First-principles data

At the HSE06 level, TiGeO4 [I-4] shows an atomic volume of 21 Å³ per atom.
At the PBEsol level, Co6Pt2SiGe3 [P3m1] shows an atomic volume of 12 Å³ per atom.
According to MACE-MPA-0 (machine-learned potential), Sc5Fe4Pd [P4/mmm] (remark: doubtful: it relaxed to a cell whose proportions differ from the given one's by over 8%) has an atomic volume of 16 Å³ per atom.
According to rVV10, NbW2MoS8 [P3m1] (uniaxial [1-100] strain of -2.4%) has an atomic volume of 19 Å³ per atom.
According to PET-MAD-S 1.6+D3(BJ) (machine-learned potential), C8H6Br2N2 [Pca21] has an atomic volume of 12 Å³ per atom.
According to r2SCAN+rVV10, Zr3AlN [Cmcm] (uniaxial [010] strain of +1%) has an atomic volume of 17 Å³ per atom.
At the PET-OMat-S (machine-learned potential) level, Ge6Se5Te [C2/m] (under 4 GPa pressure) shows an atomic volume of 22 Å³ per atom.
According to r2SCAN, TaTi3Si4C8 [R3m] (at 2 GPa) has an atomic volume of 12 Å³ per atom.